DFT results

Crystal, Case, Theory, Remark, Vibrationless sublimation energy Δ_subE at 0 K [kJ mol⁻¹], "Latent heat of sublimation at 298 K, estimated by subtracting 2RT from the static energy [kJ mol⁻¹]"
solid Al(C9H15O2)3 (C9H15O2 has SMILES CCCCC(C(C)=O)=C(C)[O-]), "molecular solid, space group: P-1, formula units per primitive cell: 2, packing: hypothetical, from the Co analog", r2SCAN+rVV10//rev-vdW-DF2, the same calculation in rev-vdW-DF2 missed its lab check on differences between like compounds, 207.4, 202.5